Simulation summary

scheelite SrWO4 in I41/a
functional: r2SCAN
static relative permittivity: 9
measured: static permittivity = 7.9 (ceramic, microwave frequency)

RbFe₃(SeO₄)₂(OH)₆ in No. 166
functional: r2SCAN+U and HSE06
static relative permittivity: 8

Sr₄FeMoO₈ in No. 12
functional: r2SCAN+U and HSE06
static relative permittivity: 26

FeRhTeO6 in P42nm
functional: r2SCAN+U and HSE06
static relative permittivity: 13

Cs2CaTa6Cl18 in R-3
functional: r2SCAN
static relative permittivity: 7

Mo₃Te₄Se₂ in No. 187
functional: r2SCAN and r2SCAN+rVV10
static relative permittivity: 15

Cu₃In₂(PO₄)₄ in No. 14
functional: r2SCAN and HSE06
static relative permittivity: 7

RbCr3O8 in C2/m
functional: r2SCAN+U and HSE06
static relative permittivity: 7

perovskite SrHfS₃
functional: r2SCAN
static relative permittivity: 21

ZrP₂S₆ in No. 84
functional: r2SCAN
static relative permittivity: 9

CaSiN₂ in No. 122
functional: r2SCAN
static relative permittivity: 14

La₂YRhO₆ in No. 14
functional: r2SCAN
static relative permittivity: 22

Ba₂MgMoO₆ in No. 225
functional: r2SCAN
static relative permittivity: 23

LaZnPO in No. 129
functional: r2SCAN
static relative permittivity: 24

LaSiO3F in P-62c
functional: r2SCAN
static relative permittivity: 12

Zn₂Sn₃O₈ in No. 186
functional: r2SCAN
static relative permittivity: 11

Cs₆OCl₄ in No. 167
functional: r2SCAN and r2SCAN+rVV10
static relative permittivity: 7

Y2Te4O11 in C2/c
functional: r2SCAN
static relative permittivity: 22

BeCdGe₂P₄ in No. 82
functional: r2SCAN
static relative permittivity: 12

BaCuAsS₄ in No. 82
functional: r2SCAN and r2SCAN+rVV10
static relative permittivity: 11

Fe₃Al₂Si₃O₁₂ in No. 9
functional: r2SCAN+U and HSE06
static relative permittivity: 13

SbP₃O₉ in No. 9
functional: r2SCAN
static relative permittivity: 9

α-SrSiO₃ in No. 15
functional: r2SCAN
static relative permittivity: 7
measured: static permittivity = 7 (approximate value)

Zn₂Sn₂AsP₃ in No. 5
functional: r2SCAN
static relative permittivity: 13

SrV2O6 in C2/c
functional: r2SCAN
static relative permittivity: 7

CsY(SeO3)Cl2 in P21/c
functional: r2SCAN and r2SCAN+rVV10
static relative permittivity: 7

Cu₂GaAlS₄ in No. 121
functional: r2SCAN
static relative permittivity: 9